ScPt2Si (space group Cmcm) (r2SCAN structure, axes a < c < b) was studied in r2SCAN + SOC, where its Sharvin conductance per unit area through the (111) plane equals 0.411 ×10¹⁵ S/m².
Within ωB97M-V without VV10//ωB97X-D3(BJ), gaseous Si(O)H2 (name: dihydridooxosilicon) (remark: not checked against measurements) is found to have an electronic contribution to the mean static polarizability of 4.44 Å3.
the gas-phase reaction Si(CH3)3(N(CH3)2) + Si(OCH3)(OSiH3)3 → Si(CH3)3(OCH3) + Si(OSiH3)3(N(CH3)2) (second reactant: a molecular model of a methoxy group; surface modeled: silica) was studied in transition-state theory with Eckart tunneling on PW6B95-D3(BJ)//ωB97X-D3(BJ) (remark: not checked against measurements; part of the path wasn't followed, so the barrier may be higher), where its log10 k_HPL at 100 °C (k in cm³/molecule/s) equals -28.8, its log10 k_HPL at 200 °C (k in cm³/molecule/s) equals -26.8, its log10 k_HPL at 300 °C (k in cm³/molecule/s) equals -25.5 and its log10 k_HPL at 400 °C (k in cm³/molecule/s) equals -24.5.
the reaction CH2CH* + O* → CH2C* + OH* on Mo(111) was studied in rev-vdW-DF2 (remark: this method missed its lab check), where its barrier height from the separately adsorbed reactants equals 0.85 eV.
Within r2SCAN-D4//ωB97M-V, the gas-phase reaction Mo(OEt)4 → MoH(OEt)3 + MeCHO (remark: not checked against measurements; the saddle lies below the separated products) is found to have an enthalpy of activation, ΔH‡, at T = 298 K for one step of 110.9 kJ mol⁻¹.
The etch step (*O)2SiF2 + H2O(g) → (*O)SiF2(OH) + *OH (H2O breaking the Si-O back bond; once the site has reacted with 1 HF) on a-SiO2 surface, OH coverage 4.1 nm⁻² (one Si at the site coordinated before the step to F at 1.57 and 1.57 Å and O at 1.61 and 1.61 Å, 1.45 nm² simulation cell) was studied in transition-state theory on RPBE//r2SCAN+rVV10 (remark: r2SCAN+rVV10 missed its lab check on barriers; a higher saddle may lie on the way; one patch of a glass that a learned potential made; one site of one small amorphous model; the surface is metastable, as it has a lower form), where its base-10 logarithm of the forward rate per unoccupied site in s⁻¹, from the gas at 1 Torr, 250 °C equals -10.4, its base-10 logarithm of the forward rate per unoccupied site in s⁻¹, from the gas at 1 Torr, 600 °C equals -5.4, its common logarithm of the elementary-step rate constant in s⁻¹ at 25 °C, referenced to the adsorbed state equals -14.4, its common logarithm of the elementary-step rate constant in s⁻¹ at 250 °C, referenced to the adsorbed state equals -2.9 and its common logarithm of the elementary-step rate constant in s⁻¹ at 600 °C, referenced to the adsorbed state equals 3.3.
Within PBEsol on r2SCAN geometries, an Co atom inserted into amorphous SiO2 (q = +2, midgap Fermi level, mean over the most stable site in each supercell) (remark: not checked against measurements; a learned potential made the glass) is found to have a solution energy with respect to elemental bulk Co of 4.89 eV and a dissolution energy with respect to a free Co atom of -0.93 eV.
Within transition-state theory on CCSD(T)//PBE0-D3(BJ), the gas-phase reaction SnCl2 + HF → SnFCl + HCl (remark: not checked against measurements; the saddle lies below the separated products; the reactants first form a complex; the barrier from the reactants' complex may be much higher) is found to have a log10 of the pseudo-first-order rate constant in s⁻¹ at 100 Pa of co-reactant and 200 °C of 2.8, a log10 of the pseudo-first-order rate constant in s⁻¹ at 100 Pa of co-reactant and 300 °C of 2.9 and a log10 of the pseudo-first-order rate constant in s⁻¹ at 100 Pa of co-reactant and 400 °C of 2.9.
Within rev-vdW-DF2//r2SCAN+rVV10, the reaction [C4H10N]* + HfCl4 → Cl* + [C4H10N]HfCl3 at a full inhibitor layer of butylamine (bound by BuNH2 → C4H10N* + ½ H2; 6.1 per nm²), less one molecule per cell, on clean Cu(111) (simulation cell cross-section 1.48 nm²) (remark: not checked against measurements; the top may be a constrained point on the way into the layer) is found to have a transition-state energy relative to the separated reactants of 0.58 eV.
Sb on C's site in 3C-SiC (space group F-43m) (charge +1, no free-carrier scattering, 1e20 defects/cm³, 300 K, relaxation-time approximation) was studied in r2SCAN + T-matrix and Boltzmann transport (remark: this method missed its lab check on dopants that give free carriers; the defect's scattering is probably a little low; may not be converged in the phonon mesh), where its cut-off frequency below which phonon modes account for 50% of the lattice heat conduction equals 2.1 THz and its mean free path below which phonons carry 50% of the heat equals 1300 nm.
Within optB88-vdW//rev-vdW-DF2, the reaction SiHF2* → SiF2* + H* on Ni/Si-terminated NiSi(010) (axes b < a < c) (remark: the same calculation in rev-vdW-DF2 missed its lab check) is found to have an intrinsic activation energy of the surface step, from the adsorbed reactant of 0.27 eV.
Within RPBE//rev-vdW-DF2, the reaction H2* → 2 H* on Al/Ni-terminated NiAl(110) precovered with 7.5 Al(CH3) per nm² (cell cross-section 0.94 nm^2) (remark: not checked against measurements) is found to have a ΔE_rxn (species adsorbed separately) of 0.06 eV.
Tetrakis(dimethylamido)hafnium adsorbed on a full inhibitor layer of iodoethane (bound by EtI → C2H5* + I*; 1.7 per nm²), less one molecule per cell, on amorphous HfO2 surface bearing 6.7 OH groups per nm² (1.19 nm² surface unit cell, gas-phase pressure of 10 Pa) was studied in transition-state theory on rev-vdW-DF2//r2SCAN+rVV10 (remark: not checked against measurements; one patch of a glass that a learned potential made; with estimated vibrations), where its log10 of the equilibrium fractional coverage of the molecular (non-dissociated) precursor state at 250 °C, ignoring its reactions equals -8.4.
A Ga_Mg center in MgAl2O4 spinel (space group Fd-3m) was studied in HSE06 (remark: a lower state may be missing; a further charge may be stable; this method missed its lab check), where its most positive thermodynamically stable charge state equals 1 e and its lowest stable charge state equals -1 e.
Within scalar-relativistic MP2, a pair of neutral Be and As atoms in vacuum (lowest-energy electronic solution found, vs. two non-interacting atoms) (remark: not checked against measurements) is found to have an interaction energy at a separation of 0.35 Å of 773.9 eV, an interaction energy at a separation of 0.4 Å of 566.6 eV, an interaction energy at a separation of 0.45 Å of 418.8 eV, an interaction energy at a separation of 0.5 Å of 310.1 eV, an interaction energy at a separation of 0.6 Å of 174.4 eV and an interaction energy at a separation of 0.7 Å of 103.6 eV.
Within HSE06+rVV10 on r2SCAN+rVV10 geometries, one K atom on free-standing pristine monolayer InSe (remark: not checked against measurements) is found to have a penetration barrier through the sheet from the landing site of 2.60 eV.
Within optB88-vdW//rev-vdW-DF2, the reaction N2* → 2 N* on Si-terminated MnP-type RhSi(011) (axes b < a < c) (remark: the same calculation in rev-vdW-DF2 missed its lab check; a much lower path may exist) is found to have an intrinsic activation energy of the surface step, from the adsorbed reactant of 3.03 eV and an Ea,app (from the gas-phase reactant) of 2.88 eV.
the dissociation of MoO(H2O)(NH)* into MoO(NH)* and H2O* on Mo/N-terminated β-Mo2N(001) was studied in RPBE//rev-vdW-DF2, where its intrinsic activation energy of the surface step, from the adsorbed reactant equals 0.45 eV.
solid Mo(C8H10)(CO)3 (C8H10 has SMILES Cc1cccc(C)c1) (molecular crystal, SG P21/m, 2 f.u./primitive cell, hypothetical packing modeled on the Cr analog) was studied in rev-vdW-DF2, where its crystal density equals 1.758 g/cm^3, its unit cell dimension along the unique axis equals 12.817 Å and its lowest optical phonon frequency at Γ equals 27 cm⁻¹.
LuPd2Sn (space group Fm-3m) (r2SCAN structure) was studied in PBEsol + Boltzmann transport with a constant mean free path (remark: the same calculation in r2SCAN missed its lab check), where its single-band carrier concentration at 295 K from the absolute value of the mean RH equals 1.82 ×10²² cm⁻³ and its μH(295 K) per nm of mean free path equals 2.49 cm²/Vs.
the gas-phase ion-pair formation e⁻ + Mo(CO)3(PMe3) → Mo(CO)2(PMe3)⁻ + CO⁺ + e⁻ was studied in r2SCAN-D4//ωB97X-D3(BJ) (remark: not checked against measurements), where its 0 K thermochemical limit for the reaction equals 15.02 eV.
Within r2SCAN+rVV10, the reaction AsH3(g) → AsH2* + H* (dissociative adsorption; AsH2 goes to the Ga atom and H to the As atom) at the two atoms of one dimer (bare Ga and bare As) on clean GaAs(001)-c(4×4)α surface (dimer located midway along its block, lateral cell area 1.28 nm²) is found to have an As-Ga bond length of the newly formed bond in the product of 2.42 Å and a H-As bond length of the newly formed bond in the product of 1.51 Å.
Within ωB97M-V//ωB97X-D3(BJ), gas-phase elimination of an atomic chlorine anion from WH2Cl2⁻ to leave WH2Cl (remark: not checked against measurements) is found to have an energy change on dissociation at 0 K of 2.69 eV.
Within r2SCAN+rVV10 on rev-vdW-DF2 geometries, an ordered monolayer of the thiol C7H8S (R-SH → RS* + ½ H2, R = benzyl) on clean W(110) (packing density 4.72 molecules/nm², 2 per supercell) (remark: not checked against measurements) is found to have an energy of reaction per attached molecule starting from the unfunctionalised substrate and the gas (negative if downhill) of -2.95 eV and a substrate work function before coating of 5.02 eV.
Within ωB97M-V/SMD//B3LYP-D4, the intermediate in the aqueous cleavage of the Si-Si bond of Si(OH)F-Si on an edge of a ten-atom cage cut from silicon and capped with H, as on a (100) face (a cluster model of silicon) by water (3 further explicit waters, in pure water, direct path with no adduct; at this point: with the bond broken and a new group on the center) is found to have an IAO-derived charge of the silicon center of 1.62 e and an IAO atomic charge on the departing Si atom of -0.37 e.
TiO2:Si (rutile, 2 Si_Ti in 8 f.u.) (single-domain Cm phase at 0 K, one quasirandom cell, lattice parameters fixed at their stress-free values, ideal rutile frame with a ≤ b) was studied in PBEsol (remark: the same calculation in r2SCAN+rVV10 missed its lab check; a very soft mode makes the permittivity uncertain along one axis; the cell is polar, so this may be a frozen ferroelectric's response; undoped rutile TiO2 comes out much too soft), where its lowest principal static dielectric constant equals 52.5, its principal static dielectric constant ε2 (ε1 ≤ ε2 ≤ ε3) equals 62.8 and its largest principal static dielectric constant equals 560.
Within RPBE//rev-vdW-DF2, the reaction Sc(Cp)* + H* → Sc* + CpH* on Sc/Si-terminated ScSi(010) (axes c < a < b) (remark: this method puts whole depositions too far uphill; the program warned about an electronic state) is found to have a ΔE_rxn (species adsorbed separately) of 2.03 eV.
Within r2SCAN+rVV10, the reaction 1/2 Cl2(g) → Cl(surface) on TiN(111), with a full layer of O in the places of the next N, after adsorbing 6.5 Cl per nm² (0.93 nm^2 surface supercell) (remark: not checked against measurements; a rebuilt layer, which a real surface needn't reach) is found to have an average reaction energy from zero to this coverage of -1.71 eV and a mean energy change of the reaction on going from 3.2 nm⁻² to this coverage of -1.25 eV.
Within RPBE//r2SCAN+rVV10, the reaction In* + 3 F* + 2 H2(g) → In vacancy + InH2F(g) + 2 HF(g) at a top In atom (originally bonded to 3 O and 3 F) on fluorinated In2O3(111) surface of the bixbyite phase at a F coverage of 3.4 nm⁻² (1.78 nm^2 surface supercell) (remark: r2SCAN+rVV10 missed its lab check on which materials etch) is found to have a net reaction energy per atom removed of 4.34 eV.
Within r2SCAN+rVV10, antipolar orthorhombic (Pbca) ZrO2 doped with 12.5 cat.% Sn (cell and ions relaxed to zero stress, single Zr28Sn4O64 SQS cell) (remark: not checked against measurements) is found to have a min(apc, bpc, cpc) of 5.028 Å, an intermediate pseudo-cubic cell parameter of 5.079 Å and a longest pseudocubic axis of 5.251 Å.
Within transition-state theory on HSE06-D3(BJ)//r2SCAN+rVV10, the reaction H2O(g) → OH* + H* (dissociative adsorption; OH goes to the Si atom and H to the Ge atom) at neighbouring atoms of two dimers in one row (bare Si and bare Ge) on bare silicon (001) wafer surface, 2×1 reconstructed (periodic surface cell, 2.36 nm²) (remark: r2SCAN+rVV10 missed its lab check on barriers; the path was followed in a higher electronic state) is found to have a log10 of the rate in s⁻¹ per unoccupied site for gas-phase reactant at 1 Torr crossing the barrier at 400 °C of 4.0, a log10 of the rate in s⁻¹ per unoccupied site for gas-phase reactant at 1 Torr crossing the barrier at 600 °C of 3.6, a log10 of the rate in s⁻¹ per unoccupied site for gas-phase reactant at 1 Torr crossing the barrier at 800 °C of 3.3 and a log10 of the rate in s⁻¹ per unoccupied site for gas-phase reactant at 1 Torr crossing the barrier at 1000 °C of 3.2.
Within r2SCAN ΔSCF, the Mg_Hf–V_O center in ordered Hf0.5Zr0.5O2 (space group Pc) (polar orthorhombic phase, Hf and Zr in alternate (001) planes, charge 0, on the O site with 2 Hf at 2.04 to 2.13 Å and 1 Zr at 2.17 Å, atom: Hf with 6 O at 2.00 to 2.23 Å, 2.4 Å from the defect) (remark: such values missed their lab check, which had only other elements; the frozen core may make Hf's shifts 10 to 20% too large) is found to have a Hf 4f BE shift vs. pristine crystal of 0.01 eV, an initial-state component of the hafnium 4f XPS chemical shift, referenced to the defect-free host of -0.01 eV and a final-state contribution to the Hf 4f core-level shift relative to the perfect crystal of 0.02 eV.